Computed values

Compound, System, Method, Remark, Result
diamond-cubic germanium, "Sb-vacancy complex (SbGe–VGe), at the measured lattice, charge -2, spin 1/2, about Cs symmetry, nucleus: Sb with 3 Ge at 2.64 to 2.65 Å, part of the defect, 3.37 Å from the atom with the most spin", r²SCAN on HSE06 geometries, probably depends on the cell's size; the isotropic part lacks core polarization; in a test radical the isotropic part was over 25% off the all-electron value, isotropic ¹²¹Sb hyperfine coupling a 10.2 MHz; axial ¹²¹Sb hyperfine coupling b (A∥ = a + 2b) 1.77 MHz
the reaction CH2CH* → CH2* + CH* on Al/Cu-terminated η2-CuAl(001) (axes b < c < a), -, harmonic transition-state theory on RPBE//rev-vdW-DF2, -, "log10 of the forward rate constant in s⁻¹ (200 °C) -5.3; log10 of the forward rate constant in s⁻¹ (300 °C) -2.1; log10 of the forward rate constant in s⁻¹ (400 °C) 0.2; log10 of the backward rate constant in s⁻¹ (300 °C, per site at unit coverages) -2.5"